- cubic ordered InAs<sub>0.25</sub>P<sub>0.75</sub> (P-43m, No. 215), Mo interstitial defect (Mo<sub>i</sub>), alloy with ordered site occupancies: r²SCAN+rVV10 with HSE06 band edges (remark: a lower state may be missing; less sure for a partly filled d or f shell; a charge may not be stable) (+/2+) level relative to the valence band maximum 0.76 eV, (+/2+) level's depth below the conduction band minimum 0.39 eV, (0/+) level relative to the valence band maximum 0.97 eV, (0/+) level's depth below the conduction band minimum 0.18 eV
- tetragonal ordered Ge<sub>0.25</sub>Si<sub>0.75</sub> (P-4m2, No. 115), substitutional Te impurity at the Ge site (TeGe), alloy with ordered site occupancies: DD-RSH-CAM (remark: a less sure level; may be too deep; this method missed its lab check) (+/2+) level relative to the valence band maximum 0.49 eV, (+/2+) level's depth below the conduction band minimum 0.41 eV
- Si, Al interstitial defect (Al<sub>i</sub>): HSE06 + a hydrogenic model with r²SCAN's band mass (remark: a lower state may be missing; this method missed its lab check) (0/+) level relative to the valence band maximum 1.11 eV, (0/+) level's depth below the conduction band minimum 0.03 eV [experiment: Si (Fd-3m): defect level above the valence band = 0.17 eV (for Al, donor, interstitial, after irradiation)]
- alpha-SnO, substitutional N impurity at the O site (NO): r²SCAN+rVV10 with HSE06 band edges + a hydrogenic model with r²SCAN's band mass (remark: an unsure finite-size correction; this method missed its lab check) (-/0) level relative to the valence band maximum 0.11 eV, (-/0) level's depth below the conduction band minimum 0.16 eV
- orthorhombic HfO<sub>2</sub> (Pca2<sub>1</sub>, No. 29), substitutional Ti impurity at the Hf site (TiHf): r²SCAN with HSE06 band edges (remark: less sure for a partly filled d or f shell; the host's gap may be too narrow; this method missed its lab check) (-/0) level relative to the valence band maximum 3.95 eV, (-/0) level's depth below the conduction band minimum 2.13 eV, (2-/-) level relative to the valence band maximum 4.97 eV, (2-/-) level's depth below the conduction band minimum 1.11 eV
- molybdenite (MoS<sub>2</sub>) (P6<sub>3</sub>/mmc, No. 194), substitutional Ce impurity at the Mo site (CeMo): hybrid DFT (HSE06) (remark: less sure for a partly filled d or f shell; not checked against measurements) (2-/-) level relative to the valence band maximum 0.72 eV, (2-/-) level's depth below the conduction band minimum 0.73 eV
- alpha-quartz SiO2 (P3221), As on Si's site next to interstitial H, in its lowest form at each charge: DFT (r2SCAN) (remark: the pair may not be bound; not checked against measurements) (2-/0) level relative to the valence band maximum 5.96 eV, shift per unit pressure of the (0/-2) defect level measured from the valence band edge, E<sub>T</sub> − E<sub>V</sub> 9 meV/GPa, pressure coefficient of the (0/-2) transition level relative to the conduction band, as depth below the CBM 84 meV/GPa
- zincblende Ge<sub>0.5</sub>Si<sub>0.5</sub>, substitutional Ba impurity at the Ge site (BaGe): DD-RSH-CAM (remark: not converged with the cell's size) (-/0) level relative to the valence band maximum 0.46 eV, (-/0) level's depth below the conduction band minimum 0.55 eV
- free-standing single layer of 1T-PtS<sub>2</sub> with one Pt atom missing: rev-vdW-DF2 (remark: such values missed their lab check) (-/0) level relative to the valence band maximum 1.65 eV, (-/0) level's depth below the conduction band minimum 0.11 eV, (0/-1) charge transition level relative to the vacuum level -4.91 eV
- rutile TiO2 (P42/mnm), Be on Ti's site: r²SCAN with HSE06 band edges (remark: the host's gap is unsure; the carriers probably lie mostly on the host's atoms) (2-/2+) level relative to the valence band maximum 0.85 eV, (2-/2+) level's depth below the conduction band minimum 2.53 eV
- free-standing 2H-WSe<sub>2</sub> monolayer with an adsorbed F atom: rev-vdW-DF2 (remark: such values missed their lab check) (0/+) level relative to the valence band maximum -0.16 eV, (0/+) level's depth below the conduction band minimum 1.76 eV, (+1/0) charge transition level relative to the vacuum level -5.48 eV, (-/0) level relative to the valence band maximum 0.43 eV, (-/0) level's depth below the conduction band minimum 1.17 eV, (0/-1) charge transition level relative to the vacuum level -4.89 eV
- α-Ga<sub>2</sub>O<sub>3</sub>, substitutional Si impurity at the O site (SiO): hybrid DFT (HSE06) (remark: a charge may not be stable; the host's gap may be too narrow) (2-/0) level relative to the valence band maximum 4.63 eV, (2-/0) level's depth below the conduction band minimum 0.01 eV